First-principles data

Crystal & Symmetry & Case & Theory & Mean lattice thermal conductivity at 300 K by the Boltzmann equation in a learned potential [W/(m K)] & Lattice thermal conductivity in its best direction at 300 K by the Boltzmann equation in a learned potential [W/(m K)] & Lattice thermal conductivity in its worst direction at 300 K by the Boltzmann equation in a learned potential [W/(m K)] & Ratio of the best direction's lattice thermal conductivity to the worst's at 300 K by the Boltzmann equation in a learned potential & Mean lattice thermal conductivity with one isotope of each element at 300 K by the Boltzmann equation in a learned potential [W/(m K)] & Mean width of the phonons, as a share of their frequency, at 300 K by the Boltzmann equation in a learned potential [%] \\
\hline
CoIrSb$_{6}$ & C2/m & temperature: 300, grain: 50 & Boltzmann equation in PET-MAD, on a structure that the potential relaxed and DFT didn't & 13.02 & 13.63 & 12.66 & 1.08 & 13.13 & 0.34 \\
Pt$_{2}$VO$_{6}$ & C2/m & temperature: 300, grain: 50 & Boltzmann equation in PET-OMat, on a structure that the potential relaxed and DFT didn't & 16.50 & 21.80 & 11.77 & 1.85 & 16.56 & 0.71 \\